single interstitial Nb atom in a-W₄N, initial guess: largest voids, structure relaxed, mean across sites by RPBE on r²SCAN geometries (remark: the same calculation in r2SCAN missed its lab check; a learned potential made the glass; some hops end in hardly any well; other atoms move most in some hops; single hops understate the barrier to diffusion) -> lowest single-hop migration barrier 2.49 eV, solution energy at the saddle point of the lowest-barrier hop, relative to bulk Nb 2.88 eV
amorphous oxide with a metal composition of In:Ga:Zn = 1:1:4, O atom (bonded to 2 In and 2 Zn; 2.34 Å from the defect) at interstitial H (charge -1; as H on metal; nearest metals In at 1.8 Å, In at 2.1 Å, Zn at 2.2 Å, Zn at 2.4 Å and Zn at 3.2 Å) by LAK on r²SCAN geometries (remark: such values missed their lab check; a learned potential made the glass; usually not the lowest form at this charge; the sign means little, as η is near 1) -> ¹⁷O quadrupolar coupling constant C_Q 2.14 MHz
gas-phase dissociative electron attachment e⁻ + TiF3(NMe2) → TiF2(NMe2)⁻ + F by CCSD(T)//ωB97X-D3(BJ) (remark: not checked against measurements; some of this molecule's thresholds have a large triples correction; a ground state's spin is unsure) -> thermochemical reaction threshold ΔE(0 K) 5.53 eV
reactant complex of the gas-phase reaction Mo(N(CH3)2)4 + cyclo[OSiH2OSiH2] → Mo(OSiH2OSiH2N(CH3)2)(N(CH3)2)3, singlet; second reactant: a molecular model of a siloxane ring of two Si; surface modeled: silica by ωB97X-V -> bond length d_Mo–Si of the additional bond between the two reacting species 2.82 Å, Mo-Si Mayer bond order (extra bond between the reactants) 0.26, bond length d_Mo–H of the additional bond between the two reacting species 1.91 Å, Mo-H Mayer bond order (extra bond between the reactants) 0.30, net charge of the first reactant fragment from Hirshfeld population analysis 0.30 e
CH₂N on the Al-terminated (10-11) surface of Ni₂Al₃ by r²SCAN+rVV10//rev-vdW-DF2 (remark: the same calculation in rev-vdW-DF2 missed its lab check) -> ΔEf (vs. CH₄(g), NH₃(g), H₂(g)) 0.24 eV
C (Fd-3m), (V_C–Be_C) defect complex, lowest-energy configuration for each charge state by HSEsol -> acceptor level (-/0) above Ev 2.01 eV, pressure derivative of the (0/-1) level position above the valence-band maximum 4 meV/GPa, pressure coefficient of the (0/-1) transition level relative to the conduction band, as depth below the CBM 2 meV/GPa
cubic ZnTe, Hᵢ defect, -1 charge state, 1 × 10²⁰ defects per cm³, excluding phonon scattering by free carriers by PBEsol (partly with r²SCAN force constants) + T-matrix and Boltzmann transport (remark: the same calculation in r2SCAN missed its lab check on dopants that give free carriers; the defect's scattering is probably a little low; rough, as an atom is too loosely held to be harmonic) -> mean phonon-defect scattering rate τ⁻¹ at a frequency of 0.5 THz 1.5 ns⁻¹, mean phonon-defect scattering rate τ⁻¹ at a frequency of 1 THz 9.1 ns⁻¹, mean phonon-defect scattering rate τ⁻¹ at a frequency of 1.5 THz 52 ns⁻¹, mean phonon-defect scattering rate τ⁻¹ at a frequency of 2 THz 59 ns⁻¹
amorphous In-Zn oxide (In:Zn = 2:1), Zn atom (bonded to 5 O; 3.46 Å from the defect) at interstitial H (charge -1; as H on metal; nearest metals In at 1.9 Å, In at 2.0 Å, In at 2.2 Å, In at 3.0 Å and Zn at 3.3 Å) by HSE06 on r²SCAN geometries (remark: such values missed their lab check; a learned potential made the glass; usually not the lowest form at this charge; includes a lasting rearrangement of the glass) -> nuclear quadrupole coupling constant C_Q of ⁶⁷Zn 9.9 MHz
low-cristobalite SiO₂(101) (single-silanol coverage: 4.9 nm⁻²), band of the antisymmetric C-H stretch of CH3 bonded to Si (6 modes per cell) at the reacting site before the step O-SiMe3* + HfCl4 → O-HfCl3* + SiMe3Cl (earlier: SiMe3(NMe2) binds at O-H and loses NMe2 as HNMe2), 1.6 nm² supercell by rev-vdW-DF2 (remark: not checked against measurements) -> IR intensity per cell with the field normal to the surface 14 km/mol
amorphous Ga-Zn oxide (Ga:Zn = 1:5), Ga atom (neighbours O at 1.83, 1.84 and 1.86 Å; H at 1.60 Å; nearest metal Zn at 2.89 Å; 1.6 Å from the defect) at an O vacancy holding one H (charge +1; as H on metal; the missing O was bonded to 1 Ga and 3 Zn; nearest metals Ga at 1.8 Å, Zn at 2.0 Å, Zn at 2.5 Å, Zn at 2.7 Å and Ga at 3.2 Å) by r²SCAN ΔSCF (remark: not checked against measurements; a learned potential made the glass; without the cell's charged background, about 0.2 eV higher per unit of positive charge) -> core-electron binding energy shift ΔCEBE of Ga 2p from the Ga mean in the defect-free film 0.44 eV
MoN (Pnma), V migration by the vacancy mechanism, on Mo's site, paired with a vacancy of Mo, axes b < c < a by PBEsol on r²SCAN geometries (remark: not checked against measurements; the perfect host can distort, which makes this less sure; activation energies built on it missed their lab check) -> diffusion barrier along [010] 2.63 eV, upper bound on the migration barrier within the (100) plane 2.79 eV, upper bound on the barrier to 3D long-range migration, Em 3.26 eV, E_saddle,max (solute hops) − E_min (solute–vacancy pair) 2.44 eV
(Be, Sn) co-doped layered hexagonal GaN with 25% Be and 25% Sn on the cation sites, layers held flat, fully relaxed Ga₂₄Be₁₂Sn₁₂N₄₈ supercell, one special quasi-random structure by r2SCAN (remark: the same calculation in HSE06 missed its lab check) -> calculated energy band gap (counting any defect levels) 0.52 eV
a shorted capacitor of polar (Pca21) Hf0.5Zr0.5O2 (001) between W(110) electrodes, 8 cation planes thick, ordered alloy, bcc W strained to fit the film, abrupt single-domain model, polarization counted from cubic fluorite, with Al in place of all the outermost cations and 1/2 O removed for each outermost cation at its top interface, polarized away from the top interface by RPBE on r²SCAN+rVV10 geometries (remark: not checked against measurements) -> Φn(top interface) − Φn(stoichiometric top interface) 0.86 eV
the gas-phase dissociation SbCl3(py)⁻ (in loosely held pieces) → SbCl2(py) + Cl⁻, py: pyridine by ωB97M-V//ωB97X-D3(BJ) (remark: not checked against measurements) -> E_diss at 0 K 1.55 eV
wurtzite GaN, Moᵢ defect, charge +4, atom: N with 1 Mo at 1.75 Å and 3 Ga at 2.03 to 2.21 Å, 1.8 Å from the defect by r²SCAN ΔSCF (remark: such values missed their lab check) -> N 1s BE shift vs. pristine crystal 2.81 eV, initial-state contribution to the N 1s core-level shift relative to the perfect crystal 3.14 eV, final-state term of the N 1s CLS (referenced to the defect-free bulk) -0.33 eV
COOH on the Ru(10-15) surface at a trimethylenemethane precoverage of 2.2 nm⁻², 1.35 nm² cell, tmm: trimethylenemethane by rev-vdW-DF2 (remark: the layer rearranges into a lower form than its reference; the search may have missed a lower arrangement of the layer) -> d(O_ads–Ru_surf), shortest 2.12 Å, d(C_ads–Ru_surf), shortest 2.03 Å, maximum O-C bond length within the adsorbate 1.35 Å, intramolecular O–H bond length of the adsorbed species 0.99 Å
a bilayer of WSSe (Se-W-S from the bottom) on WSSe (S-W-Se from the bottom) with its upper layer shifted 5/12 of the cell's long diagonal from AbA AbA stacking, at -2% biaxial strain, sites lettered from the bottom, anions in capitals, AbA BcB is at 1/3 by r²SCAN+rVV10 (remark: not checked against measurements) -> energy relative to AbA BcB stacking 6.57 meV per unit cell, interlayer spacing d (between the facing atomic planes) 3.410 Å, electrostatic potential step Δφ across the slab (vacuum above minus below) -18.4 mV
amorphous ternary oxide containing indium and gallium in a mole ratio of 2 to 1, O atom (neighbours Ga at 1.93 Å (which has 5 O), In at 2.13 Å (5 O), In at 2.14 Å (5 O); 2.8 Å from the defect) at an O vacancy (charge 0; the missing O was bonded to 2 In and 1 Ga; nearest metals Ga at 1.7 Å, In at 1.9 Å, In at 2.4 Å, In at 3.0 Å and Ga at 3.1 Å) by r2SCAN (remark: such values missed their lab check; a learned potential made the glass) -> ¹⁷O quadrupolar coupling constant C_Q 4.22 MHz, electric field gradient asymmetry parameter 0.26
unpassivated germanium (100) in the p(2×2) tilted-dimer structure, C atom (bonded to H and 2 C, and to Ge of the surface) of intact adsorbed Pt(MeCp)Me3, adsorbed at a surface density of 0.78 × 10¹⁴ per cm² by PBEsol ΔSCF on r²SCAN+rVV10 geometries (remark: not checked against measurements; partly dissociated, with a bond stretched by over 18%; at best metastable, as a reacted form is lower) -> core-level C 1s binding-energy shift (relative to C bonded to H, 2 C and Pt in gaseous Pt(MeCp)Me3, 1.41, 1.43 and 2.33 Å from its heavy neighbours) -1.13 eV
thermal ALD of ScSi on Sc/Si-terminated ScSi(010) (axes c < a < b) from ScCp3, then Si3H8, doses: 10 Pa for 2 s then 100 Pa for 10 s, with 5 s purges by a mean-field microkinetic model on rev-vdW-DF2 (worse than guessing on published processes) (remark: this model missed its lab check; the model has no silicide that is richer in Si; the precursor already loosens a ligand as it lands; the model has no sink for the precursor's carbon, so any that stays limits growth; no growth of ScSi; that may be false, as this functional puts deposition too far uphill) -> net growth per cycle (GPC) of Sc at 100 °C 0.00 atoms/nm²
reaction Ru(C6H6)(chd)* → Ru(cyclo[CH2CHCHCHCHCH])(C6H6)* + H* on Al-terminated RuAl(100) precovered with 22.3 Ru per nm², 1.61 nm² cell, chd: 1,3-cyclohexadiene by RPBE//rev-vdW-DF2 (remark: the barrier may be far too high, as the path may not begin at the reactant's lowest pose; the saddle has no imaginary mode on a rigid slab; the program warned about an electronic state; the search may have missed a lower arrangement of the layer; DFT didn't follow the whole path) -> transition-state level on the energy profile, with the gas-phase reactant as zero -2.48 eV
a-Si₂N₂O (NH₂: 1.7 nm⁻², OH: 3.4 nm⁻², NH: 3.4 nm⁻²), recoil ejection of NH from the surface, COM kick to NH along the outward normal, 2 N-Si bonds to slab, group's N at depth 1.94 Å from topmost atom, A_cell = 1.18 nm², T = 0 K by r2SCAN (remark: not checked against measurements; a learned potential made the glass) -> frozen-geometry removal energy E_rem of neutral NH 7.40 eV
otherwise uncovered (110) surface of AlSb, reaction H2(g) + Cl* → H* + HCl(g) (exchange with a surface group; the molecule's H atom bonds to the surface group's Cl atom, and the rest of the molecule stays on the surface) at a surface Al atom, H on an adjacent Sb, 1.61 nm² surface cell by rev-vdW-DF2//r²SCAN+rVV10 (remark: not checked against measurements; that state lies past the path's highest saddle) -> E_ads of the unreacted molecule (negative = bound) -0.07 eV
wurtzite InN (P63mc), Ag on In's site by r²SCAN with HSE06 band edges (remark: a further charge may be stable; this method missed its lab check) -> minimum stable charge q_min 0.00 e
Ta₂Si (tantalum silicide) (I4/mcm), freestanding (101) thin film (t = 1.17 nm), 18-atomic-layer slab, both surfaces Ta-terminated, unrelaxed spacing of 0.34 Å to the subsurface Si layer, T = 300 K, transport along [010] by PBEsol + non-self-consistent spin-orbit coupling on rescaled r²SCAN geometries (remark: not checked against measurements) -> Sharvin conductance per unit width 3.44 G₀/nm, specific ballistic conductance Gb/A 0.228 ×10¹⁵ S/m², (G_bal/A)/(G_bal/A)_bulk 0.888, σ/σ_bulk in the constant relaxation time approximation with τ = τ_bulk 0.383
the reaction Ir(EtCp)(cod)* → Ir(cod)* + (EtCp)* on Ir(211) precovered with 5.5 H per nm², 1.82 nm² cell, cod: 1,5-cyclooctadiene by harmonic transition-state theory on RPBE//rev-vdW-DF2 (remark: an adsorbate's ring lies on the surface, and has nearly left its metal; the barrier may be far too high, as the path may not begin at the reactant's lowest pose; DFT didn't follow the whole path; may be too fast, as any rise to the separated fragments isn't counted; the reactant is unbound in this method, so this means little) -> log10 of the forward rate coefficient in s⁻¹ at 200 °C 9.1, log10 of the forward rate coefficient in s⁻¹ at 300 °C 10.3, log10 of the forward rate coefficient in s⁻¹ at 400 °C 11.1
aqueous cleavage of the Si-O bond of Si(OH)3-OB(OH)3⁻ (a cluster model of borosilicate glass) by OH⁻ with N(CH3)4⁺, microsolvated by 3 additional H2O, c(preassociated etchant) = 1 mol/L, associative path by PBE0-D3(BJ)/SMD//B3LYP-D4 (remark: this method missed its lab check) -> Gibbs free energy barrier at 25 °C (largest rise from the reactants or any preceding minimum) 73.7 kJ/mol, log10 of the reaction rate per bond in 1/s from the Eyring equation at 25 °C with the preassociated etchant complex at 1 M -0.1
interstitial N₂ in an amorphous In–Ga–Zn oxide with atomic ratio In:Ga:Zn = 2:2:1, 0 charge state, N₂ molecule, neither N coordinated to a metal cation by r2SCAN (remark: a learned potential made the glass; a lower form exists) -> N–N bond distance 1.098 Å, highest harmonic frequency from a partial Hessian of the defect atoms only 2347 cm-1
the aqueous oxidation of the Si-Si bond of SiF2-Si on an edge of a ten-atom cage cut from silicon and capped with H, as on a (100) face (a cluster model of silicon) by H2O2 with NH3, 3 further explicit waters, etchant at 1 mol/L, its parts already together, multistep oxidation by LC-ωPBE-D3(BJ)/SMD//B3LYP-D4 (remark: this method missed its lab check) -> Gibbs free energy barrier at 25 °C (largest rise from the reactants or any preceding minimum) 35.5 kJ/mol, log10 of the reaction rate per bond in 1/s from the Eyring equation at 25 °C with the preassociated etchant complex at 1 M 6.6
Ru substituting for Si at the (103)[010] symmetric tilt grain boundary in C11b WSi2, one solute atom per 1.00 nm² by r2SCAN (remark: not checked against measurements; the solute relaxes over 1 Å off that site) -> energy change on moving the solute from a substitutional site in bulk WSi₂ to the most stable segregation site -2.13 eV
nitrided SiO₂ on the (0001) and (000-1) faces of 4H-SiC, Si atom (bonded to 4 C at 1.86 to 1.95 Å; 2.5 Å from the defect's centre; 0.7 Å into the 4H-SiC from the interface at the Si face (0001) of 4H-SiC) at interstitial H (charge 0; spin moment 1 μB; 1.1 Å into the amorphous SiO2 from the interface at the Si face (0001) of 4H-SiC) in a stack by HSE06 ΔSCF (remark: atoms' shifts narrowly missed their lab check; one small model of the interface; the mean of any spin-split line; the frozen core made Si's shifts 12% too large in test molecules) -> Si 2p binding energy shift with respect to the same atom without the defect -0.08 eV
Rh (Fm-3m), kink in the step along [1-10] on the (110) surface, unreconstructed, from the vicinal (15 17 -3) surface with kinks 8.0 Å apart and terraces 10.1 Å wide by LDA on rescaled PBEsol geometries (remark: the same calculation in r2SCAN+rVV10 missed its lab check; not converged with the slab's thickness or the k-mesh) -> average distance between independent, thermally generated kinks as estimated at 25 °C 14000 nm, average distance between independent, thermally generated kinks as estimated at 200 °C 200 nm, average distance between independent, thermally generated kinks as estimated at 400 °C 23 nm